CrMnAl2 in P4mm, (110) surface plane, t_film = 10.2 Å by vdW-DF (remark: doubtful: it includes the strain energy of another functional's geometry) -> surface energy per unit area 1.70 J m-2
Nb3Si2 in P4/mbm, gallium incorporated on the niobium sublattice (4-fold site), on 1 of 18 sublattice sites by SG4 -> substitution energy E_sub 0.96 eV
Fr2NaInF6 in Fm-3m, (110) surface plane, t_film = 12.7 Å by HISS -> calculated direct gap E_g,dir 7.788 eV
SrPd3P in C2/m, cadmium incorporated on the palladium sublattice (12-fold site), on 1 of 18 sublattice sites by r2SCAN+SOC (remark: doubtful: it includes the strain energy of another functional's geometry) -> substitution energy E_sub 0.75 eV
Sr3BSbO3 in P63/mmc, tin incorporated on the antimony sublattice, on 1 of 6 sublattice sites by PBEsol -> substitution energy E_sub 2.00 eV
Pt3Sb2 in Ibam, (110) surface plane, t_film = 16.7 Å by PBEsol -> electron work function 4.62 eV
HfZrCSb in P-3m1 by SG4 -> density of states N(E) averaged over approximately E_F ± 0.4 eV 0.469 states/eV per atom
Na2TlPO4 in I-42m, (100) surface plane, t_film = 14.1 Å by PBEsol -> calculated VBM–CBM gap 2.43 eV
ZrTaC2 in P4/nmm, (001) surface, 9.1 Å film by HISS -> calculated VBM–CBM gap 0.00 eV
V2Pt3 in I4/mmm, (110) surface plane, t_film = 3.8 Å by PBEsol -> surface energy per unit area 2.73 J m-2
LaPtSi2 in Cmcm, neutral Si vacancy (3-fold site), 32-atom cell, from the pure elements by SG4 (remark: doubtful: it includes the strain energy of another functional's geometry) -> energy of formation 2.23 eV
GaBP2 in Pm, neutral gallium antisite on the boron site (site 1 of 3), calculated in a cell of 24 atoms by r2SCAN -> calculated width of the largest electronic gap close to E_F 0.595 eV, calculated HOMO-LUMO gap 0.595 eV
SrNbIr in P4/nmm by r2SCAN -> a 4.560 Å, c 7.348 Å
WRuB4 in P-6m2 by r2SCAN -> V/N 9.2 Å³/atom
CrV2WN4 in P-6m2, O substituting for N (next to 3 V and 3 W), 1 in 16 by HSE06 (remark: doubtful: it includes the strain energy of another functional's geometry) -> substitution energy E_sub 0.17 eV
WP4 in C2/c by PET-MAD-S 1.6 (machine-learned potential) (remark: without LO-TO splitting) -> maximum zone-center phonon frequency (no LO-TO splitting) 509 cm^-1
ZrSn2Se6 in R-3, sheet, 3-layer by HSE06+D3 -> E_vac − E_VBM 6.70 eV
Ti2PdSi2 in P4/mbm, neutral vacant palladium site, calculated in a cell of 30 atoms by HSE06 -> density of states N(E) averaged over approximately E_F ± 0.4 eV 0.412 states/eV per atom
Cr4Co3IrC2 in Cm by PBEsol -> heat of formation 0.00 eV/atom
Fe4Al3 in I4/mmm, (101) surface plane, t_film = 8.7 Å by rev-vdW-DF2 (remark: doubtful: it includes the strain energy of another functional's geometry) -> surface energy per unit area 2.41 J m-2
ScTi3As2 in I4mm, neutral Sc vacancy, 30-atom cell by AM05 -> density of states N(E) averaged over approximately E_F ± 0.4 eV 0.940 states/eV per atom
Ti4AlSb in C2/m by MACE-MPA-0 (machine-learned potential) -> heat of formation -0.34 eV/atom
NiAuSnSb in P3m1, (11-20) surface plane, t_film = 10.3 Å by LDA -> electron work function 4.67 eV
SrThBr6, sheet by N12 -> E_vac − E_CBM 4.27 eV
LuMn6Sn6 in P6/mmm, antimony incorporated on the tin sublattice (site 2 of 3), on 1 of 18 sublattice sites by r2SCAN+rVV10 -> density of states N(E) averaged over approximately E_F ± 0.4 eV 0.659 states/eV per atom, spin polarisation near the Fermi level -43.48 %, total magnetic moment per cell 61.49 Bohr magnetons, maximum local spin moment 3.754 Bohr magnetons
BaCaGa in P4/nmm, (101) surface, 12.9 Å film by PBEsol -> average nearest-neighbour interatomic distance 3.177 Å, film thickness measured between the outermost atomic centers 11.40 Å, minimum interatomic distance 3.005 Å
MgHg2Te3 in Cc, (010) surface plane, t_film = 6.9 Å by r2SCAN+D3(BJ) -> E_vac − E_CBM 3.69 eV
MoP in P3m1, iron incorporated on the molybdenum sublattice, on 1 of 18 sublattice sites by MACE-MPA-0 (machine-learned potential) -> substitution energy E_sub 0.94 eV
Fr2AsCl5 in I4mm, neutral vacant chlorine site (site 1 of 2), relative to the pure elements, supercell of 32 atoms by r2SCAN+rVV10 (remark: doubtful: it includes the strain energy of another functional's geometry) -> energy of formation 2.29 eV
ordered Mg0.75Zn0.25O in Imm2 by PBEsol -> heat of formation -2.38 eV/atom
HfPd2Cu in I4/mmm by PBEsol -> lowest zone-center optical phonon frequency (negative if imaginary) 139.1 cm^-1
PtV2S6 in C2/m, sheet, 2-layer by r2SCAN+D3(BJ) -> density of states N(E) averaged over approximately E_F ± 0.2 eV 0.178 states/eV per atom